Computed values

Q: What does r2SCAN meta-GGA give for ReNF (Pna21) (no spin)?
A: The shear modulus G is 86 GPa and the Young's modulus E is 228 GPa.

Q: What does r2SCAN meta-GGA give for CeMg2Si2 (P4/mmm, #123)?
A: The crystal density is 3.88 g cm⁻³, the energy relative to competing phases is -12 meV/atom, the atomization energy per atom is 3.83 eV per atom and the DOS at EF is 0.65 per eV per atom.